Computed values

2×1-reconstructed (100) face of silicon with one hydrogen atom chemisorbed on every dimer atom, band of the antisymmetric C-H stretch of CH3 bonded to Si (6 modes per cell) at the reacting site after the step Si-H* + SiMe3Cl → Si-SiMe3* + HCl, cell area 1.2 nm² | r2SCAN+rVV10 (remark: the product may have lower forms) | intensity-weighted average harmonic wavenumber 3098 cm^-1 | fundamental frequency in the Morse oscillator model 2970 cm^-1 | harmonic freq. (deuterated, H → D) 2291 cm^-1